{"compound": "TiVMoTe6", "space_group": "Cm", "method": "rVV10", "remark": "doubtful: the cell and its end members may not have kept one structure", "mixing energy relative to V2MoTe6 and Ti2MoTe6 in the C2/m structure [meV per atom]": 3.892}